Pb4H8N2S2 (C2/c) / r2SCAN+rVV10 / mean Pb-site bond distance (CN = 2): 2.151 Å